Computed values

rev-vdW-DF2 run on Si(111) slab bearing a single chemisorbed OH on every top-layer atom, band of the Si-O stretch of OH bonded to Si (4 modes per cell) at the reacting site after the step O-H* + SiMe3(NMe2) → O-SiMe3* + HNMe2, cell area 1.2 nm² (remark: an idealized termination; the product may have lower forms) finished: average length of the stretching bonds = 1.691 angstrom
PBEsol on rescaled r2SCAN geometries run on molybdenum mononitride [Pnma, orthorhombic], P_i defect, P at its most stable position, relative to P2 gas (remark: not checked against measurements; the defect's cell may have distorted, which slightly raises its energy; the small cell strains the interstitial, raising its energy) finished: solution energy E_sol excluding zero-point energy = 3.48 eV, heat of solution with the ZPE correction calculated in r2SCAN = 3.54 eV
DFT (r2SCAN) run on amorphous In-Zn-O with In:Zn = 2:1, O atom (bonded to 4 In and 1 Zn; to 3 In and 1 Zn without the defect; 3.10 Å from the defect) at an O vacancy (charge 0; the missing O was bonded to 3 In and 1 Zn; nearest metals In at 1.6 Å, Zn at 1.8 Å, In at 2.0 Å, In at 2.9 Å and In at 3.7 Å) (remark: not checked against measurements; a learned potential made the glass; includes a lasting rearrangement of the glass; with the core hole its sign may differ) finished: O 1s BE shift (initial state only) vs. mean O BE of the defect-free film = 0.28 eV, O 1s BE shift (initial state only, same atom, defective minus pristine) = 0.40 eV
HISS + one-dimensional multiphonon theory with HSE06 coupling run on α-gallium nitride, V_Ga–Fe_Ga pair, μ_tot(q = 0) = 2 μB, μ_tot(q = -1) = 3 μB (remark: the spin is unsure; may be a broken-symmetry spin state; from an extrapolated curve; other routes probably dominate; such values missed their lab check badly, and real capture can be far faster) finished: electron trapping cross-section at 300 K, direct multiphonon mechanism, trap charge 0 before capture = 1.6e-24 cm², hole capture cross section by direct multiphonon emission at 300 K for the defect in charge state -1 = 1.1e-18 cm²
PBEsol at r2SCAN's lattice run on boron nitride [F-43m, cubic], V_B–C_B pair, charge 0, Cs symmetry, atom: the defect's C, with 4 N as neighbours finished: largest wavenumber from the one-atom partial Hessian (rest of the lattice frozen) = 977 cm^-1
HSE06 on r2SCAN+rVV10 geometries run on wurtzite AlN co-doped with Zn (16.7% of cation sites) and Ge (16.7% of cation sites), relaxed lattice parameters and positions (zero stress), one Al32Zn8Ge8N48 SQS, no configurational averaging (remark: this method missed its lab check) finished: calculated E_g (counting any defect levels) = 3.21 eV
r2SCAN+rVV10//rev-vdW-DF2 run on the reaction Ni(CH2CHCH2)2* → Ni(CH2CHCH2)* + CH2CHCH2* on Si-terminated NiSi2(111) precovered with 2.6 N(CH3)2 per nm², 1.15 nm² cell (remark: the same calculation in rev-vdW-DF2 missed its lab check on clean surfaces' barriers) finished: intrinsic activation energy of the surface step, from the adsorbed reactant = 0.26 eV, E_a,app (from the gas-phase reactant) = -2.10 eV, TS energy shift, covered minus clean surface, gas-referenced = 0.93 eV
r2SCAN+rVV10 run on zinc at the coincidence interface joining Ru(0001) to a graphene bilayer, interfacial area of 0.82 nm² per solute, 13:16 surface-cell matching, rotated 13.9°, strains of -1% and -1% applied to the graphene (remark: not checked against measurements; an idealized interface, with no sites tried inside the graphene) finished: free-surface segregation energy from a substitutional site in bulk Ru (negative if bound) (solute on the graphene fracture surface) = 0.96 eV
DFT (PBEsol) run on Ni adatom on Rh(111) (remark: the same calculation in r2SCAN+rVV10 missed its lab check on barriers) finished: E_a for hopping along the fast-diffusion direction = 0.147 eV
rev-vdW-DF2//r2SCAN+rVV10 run on previously adsorbate-free (111) face of Cu2O loaded with 2.4 HBr per square nanometer, removal of one surface atom as H2O(g), 1.24 nm² surface cell (remark: not checked against measurements; a rebuilt layer, which a real surface needn't reach; an upper bound) finished: energy of removal at the most favourable site found, using surface ligands where any are needed = 1.06 eV
RPBE//rev-vdW-DF2 run on Al(CH3)3* dissociation to Al(CH3)2* and CH3* on the Al-terminated Al3Ta(110) surface at a precoverage of 5.7 I nm⁻², surface cell area 1.4 nm² (remark: the layer rearranges into a higher form than its reference, and a lower one may exist; it may split as it lands; only an estimate, as no saddle converged; the reactant is unbound in this method, so this means little) finished: intrinsic activation energy of the surface step, from the adsorbed reactant = 0.19 eV
ωB97M-V/C-PCM//B3LYP-D4 run on breaking of the Mo-O bond in a cluster model of MoO3, MoO2(OH)-OMoO2OH, on reaction with OH⁻ in the aqueous phase, 1 explicit waters beyond the reactants, c(etchant) = 1 mol/L, hydrolysis (remark: this method missed its lab check; the change with temperature is unreliable; the metal has fewer neighbors than in many solids, so may react far more easily than its film; the metal may hold too few waters; with so few waters the barrier may be far off; ωB97M-V's barriers on metals are below measured ones; forms with a further bridge, which can be much lower, were left out) finished: decadic logarithm of the Eyring–Polanyi rate per bond in s⁻¹ at 80 °C with etchant at 1 mol dm⁻³ = 12.9
HSE06-D3(BJ)//r2SCAN+rVV10 run on β-Si3N4(0001) functionalized with 6.0 NH2 and 6.0 NH per square nanometer, reaction N-Si(NCO)3* + NH3 → N-Si(NCO)2(NH2)* + HNCO (co-reactant's ligand exchange; following N-H* + Si(NCO)4 → N-Si(NCO)3* + HNCO; the grafted Si is bonded to one NH of the surface), 1.50 nm² supercell (remark: not checked against measurements; other bonds change too) finished: energy of the separated products relative to the separated reactants = 0.41 eV
r2SCAN+rVV10//rev-vdW-DF2 run on reaction Ni(CO)* → Ni* + CO* on Al-terminated NiAl(100) (remark: this method puts whole depositions too far uphill) finished: energy change of the surface reaction, each species adsorbed on its own = 0.27 eV
ωB97X-D3(BJ) run on an intermediate of the gas-phase oxidative addition TaHCp2 + GeH4 → TaH2(GeH3)Cp2, triplet, with both the old and the new bonds finished: ΔS with respect to the free reactants at 298 K and 1 bar = -136.2 J/(mol K), Hirshfeld charge of the first reactant fragment = 0.13 e, integrated spin density on the atoms of reactant 1 = 1.60
HSE06 on r2SCAN geometries run on interstitial Al atom in amorphous hydrogenated silicon carbonitride, a-SiCN:H, containing 21 at.% H, charge: 0, configurational average over supercells (remark: not checked against measurements; the glass is a bond-switching model; the guest binds to a flaw of the glass in some cells) finished: ΔE‡ for 10 Å migration from the lowest-energy site = 4.77 eV
HSE06//r2SCAN+rVV10 run on diamond(111), with one H on each top C atom, after adsorbing 6.8 HF per nm², reaction HF(g) → HF(surface, split or whole), 0.88 nm² surface cell (remark: r2SCAN+rVV10 missed its lab check on metals; a rebuilt layer, which a real surface needn't reach) finished: average reaction energy from zero to this coverage = 0.20 eV, average ΔE of reaction over the coverage range from 4.6 per nm² to the present coverage = -0.37 eV
PBEsol ΔSCF on r2SCAN+rVV10 geometries run on amorphous HfO2 with 6.7 OH per nm², Ti atom (in C9H21O3Ti; bonded to 3 O, and to 2 O of the surface) of the adsorbed product of the step O-H* + Ti(OiPr)4 → O-Ti(OiPr)3* + iPrOH, coverage 0.84 per nm² (remark: not checked against measurements; one small patch, and a learned potential made the glass; the product may have lower forms; less sure for a transition metal in a compound) finished: core-level Ti 2p3/2 binding-energy shift (relative to Ti bonded to 4 O in gaseous Ti(OiPr)4) = -0.61 eV
DFT (PBEsol) run on single adatom of Fe at a step of type A (square microfacet) on Ru(0001) (remark: the same calculation in r2SCAN+rVV10 missed its lab check on barriers) finished: E_a for hopping on the upper terrace = 0.298 eV, migration barrier along the step bottom, by hopping = 0.791 eV, E_hop for descent over the step (from the upper edge) = 0.663 eV, saddle-point energy for hopping down the step relative to the terrace-diffusion saddle point = 0.586 eV, step-descent barrier by exchange, from the upper step edge = 0.638 eV, ES barrier for descent by exchange, E_saddle(step) − E_saddle(terrace) = 0.561 eV
RPBE//r2SCAN+rVV10 run on fluorinated β-Ga2O3(010), with 11.6 F per nm², reaction Ga* + 3 F* + 3 NH3(g) → Ga vacancy + Ga(NH2)3(g) + 3 HF(g) at a top Ga atom (originally bonded to 3 F and 2 O), 1.37 nm² cell (remark: r2SCAN+rVV10 missed its lab check on which materials etch; the surface is metastable, as it has a lower form) finished: overall reaction energy, normalised to the number of atoms removed = 3.71 eV
DFT (r2SCAN) run on In2O3 (Ia-3) with P on 6.25% of the In sites (1.9×10²¹ cm⁻³), periodic array of neutral dopants, site beside 6 O, at the undoped r2SCAN lattice, site symmetry 2, no spin-orbit coupling (remark: the same calculation in HSE06 missed its lab check; the host is distorted throughout the cell) finished: calculated ΔE_g on doping (host-like band edges) = -0.066 eV
ωB97X-D3(BJ) run on transition state of the gas-phase silylation Ni(CH2CHCH2)Cp + Si2Cl6 → Ni(SiCl3)Cp + SiCl3CH2CHCH2, singlet PES, step 1/2 finished: r(Si–C) for the bond made in the reaction = 3.39 angstrom, MBO(Si–C) for the bond formed during the reaction = 0.00
hybrid DFT (HSE06) run on an N dangling bond (backed by two Si) with S in place of the N near the interface of Si3N4 on Si(001), 0.4 Å into the amorphous Si3N4 from interface 1 (remark: one site in one model; its depth differs with its charge) finished: net magnetic moment (spin only) in charge state +1 = 1 μB, nearest-neighbour distance of the S atom (S–N), q = +1 = 1.779 angstrom, intrinsic atomic orbital charge, S atom, q = +1 = 0.05 e, maximum Hirshfeld spin moment on a single atom (Si), charge state +1 = 0.46 μB
DFT (r2SCAN) run on Σ13 (320)[001] symmetric tilt grain boundary in fcc Cu, loading along the GB normal at 0 K, no Poisson relaxation, 50-site bicrystal cell, narrowest dimension 3.6 Å, GB separation 13 Å, cutoff 450 eV, strain from clean bicrystal length L_0, σ > 0 in tension (remark: not fully relaxed) finished: normal stress at 18% elongation = 10.7 GPa
LAK on r2SCAN geometries run on cubic diamond (Fd-3m) with 3.12% substitution of C by Al (dopant density 5.5×10²¹ cm⁻³), neutral dopants arranged periodically, fixed undoped r2SCAN cell, without spin-orbit interaction (remark: not checked against measurements; its carriers are neither clearly free nor bound; the valence band edge is ill-defined) finished: shift caused by doping in the lowest of the levels split from the top of the valence band = -1.490 eV, SW of the lowest VBM sublevel = 27 %, E_v(doped) − E_v(undoped) for the second-lowest sublevel of the split edge = 0.886 eV, spectral weight carried by the second-lowest component of the split valence band maximum = 67 %
DD-PBE0 on HSE06 geometries run on 2H-aluminum nitride, Ti_Al–Si_Al pair, charge -1, spin 3/2, about C1 symmetry, nucleus: Al with 4 N at 1.89 to 1.96 Å, 2.87 Å from the atom with the most spin (remark: the isotropic part lacks core polarization) finished: a_iso(²⁷Al) = 14.9 MHz, axial part b of the aluminum-27 hyperfine interaction (A∥ = A_iso + 2b) = 4.10 MHz
DFT (r2SCAN) run on amorphous indium gallium zinc oxide with an atomic ratio of In:Ga:Zn = 2:3:1, O atom (bonded to 3 Ga; 2.61 Å from the defect) at an O vacancy with one H 2.0 Å away (charge -1; as H on metal; the missing O was bonded to 1 In and 2 Ga; the metals nearest to the vacant site are In at 1.5 Å, Ga at 2.0 Å, Ga at 2.6 Å, Zn at 3.3 Å and Ga at 3.4 Å) (remark: not checked against measurements; a learned potential made the glass; it may ionize in a larger cell; metals trap two of the electrons, and in HSE06 such forms are almost never as stable as charge +1; without the cell's charged background, about 0.2 eV higher per unit of positive charge; with the core hole its sign may differ) finished: O 1s BE shift (initial state only) vs. mean O BE of the defect-free film = -0.63 eV, O 1s BE shift (initial state only, same atom, defective minus pristine) = 0.09 eV
RPBE ΔSCF on r2SCAN+rVV10 geometries run on pristine tungsten (110) substrate, surface W atom (bonded to H and 10 W; level with the adsorbate-free surface's top heavy atom; one of 2 alike) beside the adsorbed product of the step Et* → CH2=CH2* + H* (earlier: Et is adsorbed alone), adsorbed at an areal density of 0.88/nm² (remark: its lab check passed, but had no case like this; the product may have lower forms) finished: E_B(W 4f7/2) (E_F = 0, calibrated to one experimental line) = 31.19 eV, W 4f7/2 core-level shift with respect to the substrate line = -0.20 eV
r2SCAN+rVV10//rev-vdW-DF2 run on dissociation of adsorbed RuCl4 into adsorbed RuCl3 and Cl on the Al/Ru-terminated RuAl(110) surface (remark: the same calculation in rev-vdW-DF2 missed its lab check; may be bound too weakly, as this method favours another spin; it probably has a faster way to split; the slab's lower magnetic state isn't used) finished: intrinsic activation energy of the surface step, from the adsorbed reactant = 0.47 eV, E_a,app (from the gas-phase reactant) = -5.85 eV
rev-vdW-DF2 run on NH3 adsorbate on Mo(110) precovered with ethylcyclopentadienyl at an areal density of 2.3 nm⁻², surface cell area 1.75 nm² finished: net QTAIM charge on the adsorbate = 0.06 e, adsorption-induced work function change = -0.06 eV, highest harmonic vibrational frequency of the adsorbate = 3454 cm^-1
RPBE on r2SCAN geometries run on vanadium aluminum carbide [P63/mmc, hexagonal], Bi diffusion by exchange with a vacancy, substituting for Al, as a complex with a vacant Al site (remark: the same calculation in r2SCAN missed its lab check; may not be converged with the cell's size) finished: Q at fixed vacancy concentration = 0.22 eV
rev-vdW-DF2 with spin-orbit coupling run on a bilayer of GaSe-type GaInS2 (S-In-Ga-S from the bottom) on HfSe2 in AbC AccA stacking, sites lettered from the bottom, anions in capitals, strained to a common lattice (remark: not checked against measurements) finished: VBM at Γ relative to the vacuum level above = -5.175 eV, fraction of the VBM state localized on layer 1 from the bottom = 100 %, fraction of the VBM state localized on layer 2 from the bottom = 0.00 %, E_C(M) − E_vac,top = -4.876 eV, layer 1 contribution to the CBM (layers counted from the bottom) = 99 %, layer 2 contribution to the CBM (layers counted from the bottom) = 1 %